Calculated properties

We ran PBEsol on the barium lead palladium oxide BaPb2PdO4 (I4/mmm) (remark: doubtful: the cell and its end members may not have kept one structure) and found that its mixing enthalpy with respect to I4/mmm Ba3PdO4 and I4/mmm Pb3PdO4 is 52.93 meV/atom.